First-principles data

| Formula | Symmetry | System | Functional | Remark | Result |
|---|---|---|---|---|---|
| Ca3Ag2Zn4 | C2/m | - | DFT (r2SCAN) | - | mean Bader basin volume (Ca) 15.9 Å³; mean Bader basin volume (Ag) 28.9 Å³; mean Bader basin volume (Zn) 23.6 Å³ |
| SrLaZn2 | P4/mmm | - | DFT (r2SCAN) | - | states at the Fermi level 0.65 per eV per atom |
| TlNiAu2O6 | C2/c | - | r²SCAN+U shifted to the HSE06 gap | - | refractive index at long wavelengths 2.82; electronic permittivity 7.93; refractive index at 589 nm 3.33; birefringence at long wavelengths 0.626; birefringence at 589 nm 0.919; onset of direct absorption at 1 per μm 1.86 eV |
| KSb2Se4 | P-1 | - | hybrid DFT (HSE06) | - | calculated band gap 1.61 eV |
| huntite-type gadolinium gallium borate | - | - | r²SCAN shifted to the HSE06 gap | - | onset of direct absorption at 1 per μm 7.09 eV; calculated onset above band gap 0.40 eV; onset of direct absorption at 10 per μm 8.97 eV; direct absorption at 589 nm 0.00 per μm; efficiency of an ideal solar cell 0.5 μm thick by direct absorption 0.0 % |
| CaBi2Sb | P4/mmm | 121Sb Mössbauer spectroscopy | r²SCAN+rVV10 | - | isomer shift against InSb (Sb) -2.61 mm/s; quadrupole coupling (Sb) -12.01 mm/s; field gradient Vzz (Sb) 27.4 ×10²¹ V/m²; field gradient's asymmetry (Sb) 0.00 |
| Pr2Ga | Pnma | - | DFT (r2SCAN) | - | mean interband ε2 from 800 to 2500 nm 38 |
| Zr5Sn3 | P63/mcm | - | DFT (r2SCAN) | - | states at Fermi level with spin-orbit coupling 0.49 per eV per atom |
| Ta2WCr | P4/mmm | - | DFT (r2SCAN) | - | interband ε2 (0.5 eV) 68; interband ε2 (0.75 eV) 38; interband ε2 (1 eV) 32; interband ε2 (1.25 eV) 25; interband ε2 (1.5 eV) 18; interband ε2 (2 eV) 18 |
| La3EuZr4O14 | R-3m | - | r²SCAN shifted to the HSE06 gap | - | refractive index at long wavelengths 1.97; electronic permittivity 3.89; refractive index at 589 nm 2.01; birefringence at long wavelengths 0.008; birefringence at 589 nm 0.015; Abbe number 35 |
| LaAu4 | I4/mmm | - | DFT (r2SCAN) | - | interband ε2 (3 eV) 6.7; interband ε2 (5 eV) 6.7 |
| Pd7Ga2Sn | I4/mmm | - | DFT (r2SCAN) | - | bulk modulus 154 GPa |
| Pd4AgAu3 | P2/m | - | DFT (r2SCAN) | - | absorption of a small sphere in water (400 to 700 nm) 19 μm²/μm³; absorption of a small sphere in water (700 to 1350 nm) 4.5 μm²/μm³ |
| TiGeSe6 | C2/m | - | r²SCAN+rVV10 | - | nearest neighbours (Se–Se) 2.38 Å; nearest neighbours (Ge–Se) 2.48 Å; nearest neighbours (Ti–Se) 2.59 Å |
| MgNi6Sb | Pmm2 | - | DFT (r2SCAN) | - | field gradient Vzz (Mg) -0.28 ×10²¹ V/m²; field gradient's asymmetry (Mg) 0.14; quadrupole coupling size (Mg) 1.37 MHz; highest NQR line (Mg) 0.408 MHz; field gradient Vzz (Sb) -2.23 ×10²¹ V/m²; field gradient's asymmetry (Sb) 0.94 |
| CsHgVBr6 | C2 | - | r²SCAN+U+rVV10 | - | energy above hull 75 meV/atom; density 4.30 g/cm³; formation energy with spin-orbit coupling -1.062 eV/atom |
| CdReO4Br | C2/m | - | DFT (r2SCAN) | - | distance to the next valence band 0.29 eV |
| Sr3Co2TiO9 | C2 | - | r²SCAN+U | - | mean Bader charge (Sr) 1.64 e; mean Bader charge (Co) 1.76 e; mean Bader charge (Ti) 2.32 e; mean Bader charge (O) -1.19 e |
| LaMgRh2Ga2 | P-3m1 | - | DFT (r2SCAN) | - | states at the Fermi level per eV per atom of its element (La 5d) 0.57; states at the Fermi level per eV per atom of its element (La 4f) 0.073; states at the Fermi level per eV per atom of its element (Rh 4d) 0.34; states at the Fermi level per eV per atom of its element (Ga 4s) 0.032; states at the Fermi level per eV per atom of its element (Ga 4p) 0.36 |
| Au7GaSn2Sb2 | I4/mmm | 121Sb Mössbauer spectroscopy | DFT (r2SCAN) | - | isomer shift against InSb (Sb) -2.61 mm/s; quadrupole coupling (Sb) 3.01 mm/s; field gradient Vzz (Sb) -6.87 ×10²¹ V/m²; field gradient's asymmetry (Sb) 0.00 |
| Ni2PtCu | I4/mmm | - | DFT (r2SCAN) | - | mean Bader basin volume (Ni) 10.5 Å³; mean Bader basin volume (Pt) 17.0 Å³; mean Bader basin volume (Cu) 10.3 Å³ |
| CaRhZnGe2 | I-4m2 | - | DFT (r2SCAN) | - | field gradient Vzz (Ca) -0.20 ×10²¹ V/m²; field gradient's asymmetry (Ca) 0.00; quadrupole coupling size (Ca) 0.198 MHz; highest NQR line (Ca) 0.042 MHz; field gradient Vzz (Rh) -0.78 ×10²¹ V/m²; field gradient's asymmetry (Rh) 0.00 |
| ScRuGe | P-62m | - | DFT (r2SCAN) | metallic, and in good metals electrons carry most of the heat | electronic thermal conductivity by Wiedemann Franz at 300 K 9.5 W/(m K); bulk over shear modulus 1.77; longitudinal sound speed 6.11 km/s; transverse sound speed 3.47 km/s; mean sound speed 3.86 km/s; Debye temperature 455 K; minimum lattice thermal conductivity 1.1 W/(m K) |
| HfFeGe2 | P4/nmm | - | DFT (r2SCAN) | - | mean Bader basin volume (Hf) 14.0 Å³; mean Bader basin volume (Fe) 12.6 Å³; mean Bader basin volume (Ge) 19.2 Å³ |